Formula & Space group & Case & Functional & Remark & Result \\
\hline
the aqueous oxidation of the Ge-H bond of GeH(GeH3)2-H (a cluster model of germanium) by HOCl & - & 3 further explicit waters, etchant at 1 mol/L, one-step oxidation & ωB97M-V/C-PCM//B3LYP-D4 & this method missed its lab check; B3LYP-D4 and ωB97M-V disagree, so the saddle may be misplaced; ωB97M-V's barriers for Ge and SiGe are far above those from measured etch rates & overall free-energy barrier ΔG‡ (25 °C, largest climb from the reactants or any earlier minimum) 139.3 kJ/mol; log10 of the Eyring rate constant per bond (s⁻¹) at 25 °C and 1 M etchant -11.6 \\
Ge$_{4}$Se$_{3}$S & No. 2 & substitutional boron impurity at the sulfur site, atomically ordered alloy, each species in equilibrium with its pure elemental phase & HSE06 hybrid DFT & not checked against measurements & midgap formation energy 3.43 eV; most stable charge state with the Fermi level at midgap -2 e; defect formation energy of the +1 charge state for E$_{F}$ at the valence band edge 3.40 eV; defect formation energy of the -1 charge state for E$_{F}$ at the valence band edge 4.20 eV; defect formation energy of the -2 charge state for E$_{F}$ at the valence band edge 4.91 eV; defect formation energy of the -3 charge state for E$_{F}$ at the valence band edge 5.87 eV \\